DFT results

formula & symmetry & theory & median energy of the optical transitions [eV] \\
\hline
YCuMo2O8 & P-1 & HSE06 & 6.422 \\
Au2GeO3 & Cc & evGW0@PBEsol & 7.184 \\
KAlS2 & C2/c & MVS & 8.329 \\
ScIn3Cr2O12 & Amm2 & HSE06 & 6.883 \\